Computed values

## ordered La<sub>2</sub>Y<sub>2</sub>Sn<sub>0.5</sub>Ge<sub>1.5</sub>N in Amm2, #38
DFT (PBEsol) results
density of states within about 0.4 eV of the Fermi energy: 0.622 states/eV per atom